Within DFT (r2SCAN), tetragonal Y-Pa-Pt compound YPaPt$_{4}$ (I4mm) is found to have a lowest principal value of ρ$_{e}$-ph at 300 K from the r2SCAN functional of 8.54 micro-ohm cm, a ρ$_{max}$/ρ$_{min}$ over crystal directions in r2SCAN of 2.58, a Ziman resistivity ρ$_{e}$-ph at T = 77 K (r²SCAN) of 2.04 micro-ohm cm, a r2SCAN relative temperature coefficient of the electron-phonon resistivity, d(ln ρ)/dT, at 300 K of 0.35 % per K, an electron momentum relaxation time at 300 K (Drude model) of 27.4 fs and a r2SCAN plasma frequency of 4.08 eV.
cubic Li-Pt-In compound Li$_{2}$PtIn (F$\bar{4}$3m) was studied in DFT (r2SCAN), where its lowest principal value of ρ$_{e}$-ph at 300 K from the r2SCAN functional equals 8.95 micro-ohm cm.